Computed values

At the r²SCAN+rVV10 level, a N_O center (next to 1 V) in TaV3O10 (No. 115) (5% N) shows a total spin magnetic moment of the cell of 1 Bohr magnetons and a maximum local spin moment of 0.553 Bohr magnetons. According to r²SCAN+rVV10, VWCr2 (No. 225) has an average DOS within approximately ±0.2 eV of the Fermi level of 0.541 states/eV per atom and a mean carrier speed at the Fermi energy of 5.177 10⁵ m/s. At the PET-OMat-S (machine-learned potential) level, Mn3Co (Fm-3m) shows a ΔEf of -0.02 eV atom⁻¹. According to DFT-HSE06, the (001) surface of LaRh4Sn6 (I-42m) (14.4 Å film) (remark: doubtful: it includes the strain energy of another functional's geometry) has a surface energy per unit area of 1.16 J/m². According to DFT-PBEsol, Mo substituting for Nb in FeNbGe2 (P4/nmm) (1 in 8) has an average DOS within approximately ±0.4 eV of the Fermi level of 0.638 states/eV per atom, a spin polarisation in the vicinity of the Fermi level of -32.11 %, a total spin magnetic moment of the cell of 20.79 Bohr magnetons and a maximum local spin moment of 2.456 Bohr magnetons. At the DFT-HSE06 level, Sc2Sb (101) (No. 129) (3.7 Å film) shows a theoretical energy band gap of 0.00 eV. At the DFT-HSE06 level, a S_P center in Ni5InP (No. 123) (1 in 4) shows a substitutional energy of 0.99 eV. At the PET-OMAD-S (machine-learned potential) level, BaCaZn (No. 107) shows a G_VRH of 13.26 GPa, a Young's modulus (Voigt–Reuss–Hill average) of 32.27 GPa, an elastic stiffness coefficient c11 of 39.14 GPa, an elastic stiffness coefficient c12 of 9.43 GPa, an elastic stiffness coefficient c13 of 11.34 GPa and an elastic stiffness coefficient c33 of 29.53 GPa. At the DFT-r2SCAN level, a neutral V_Ti center in TiPt6In (No. 123) (32-atom cell) shows an average DOS within approximately ±0.4 eV of the Fermi level of 0.606 states/eV per atom. At the HISS level, SrPdF6 (11-20) (No. 166) (7.3 Å film) shows a theoretical smallest valence-to-conduction band gap at the same k-point of 5.631 eV. At the mBEEF level, a Sb_Te center in Pd7SnP2Te2 (No. 139) (1 in 4) (remark: doubtful: the average over energy may be far from the value at the Fermi level itself, and can even change the other way) shows an average DOS within approximately ±0.4 eV of the Fermi level of 0.377 states/eV per atom. At the DFT-PBEsol level, Se substituting for Sb in In2Ga2P3Sb (Pm) (1 in 4) shows a theoretical energy gap between occupied and unoccupied states of 0.000 eV. According to PET-OMAD-S (machine-learned potential), a neutral V_Ge center (site 2 of 2) in SrGe2 (No. 166) (24-atom cell, Ge-rich) has a formation energy E_f of 0.76 eV. According to DFT-r2SCAN, YBiO4 (I41/amd) has a ΔEf of -2.05 eV atom⁻¹. At the r²SCAN+SOC level, a Bi_Ta center in alpha-Ta2C (1 in 18) (remark: doubtful: it includes the strain energy of another functional's geometry) shows a substitutional energy of 5.94 eV. According to rSCAN, a neutral B vacancy in AlB2-type VB2 (P6/mmm) (24-atom cell, B-rich) (remark: doubtful: it includes the strain energy of another functional's geometry) has a formation energy E_f of 0.96 eV. According to DFT-PBEsol, a neutral Sn interstitial in Sn2SiGe2 (P1) (30-atom cell) has a maximum host-atom displacement Δr_max of 1.850 angstrom. At the vdW-DF3-opt1 level, a Mo_Ti center in TiS2 (No. 141) (1 in 8) shows a theoretical energy gap between occupied and unoccupied states of 0.000 eV. According to DFT-r2SCAN, TaAs2 (110) (No. 139) (9.6 Å film) has a work function Φ of 4.25 eV. According to SevenNet-0 (machine-learned potential), TiCo4Ni4 (No. 139) has a Debye temperature from elastic constants of 407.6 K. According to DFT-HSE06, a S_Sb center (next to 3 Ga and 1 In) in InGa3PSb3 (No. 38) (1 in 12) has a theoretical largest energy gap near the Fermi level of 0.329 eV and a theoretical energy gap between occupied and unoccupied states of 0.000 eV. According to DFT-PBEsol, the (11-20) surface of FeCo5Pd2 (P3m1) (5.1 Å film) has a work function Φ of 4.62 eV. At the DFT-PBEsol level, MgHg2SSe2 (No. 36) shows a directionally averaged hole effective mass (harmonic mean) of 0.139 m0, a G_VRH of 14.59 GPa, a Young's modulus (Voigt–Reuss–Hill average) of 40.03 GPa, a Voigt-Reuss-Hill Poisson ratio ν_VRH of 0.372 and a longitudinal sound velocity vl (polycrystalline) of 3.346 km/s. According to DFT-PBEsol, a neutral Cu_i center in Ag7Cu2 (No. 148) (36-atom cell, Cu-rich) has a formation energy E_f of 1.57 eV.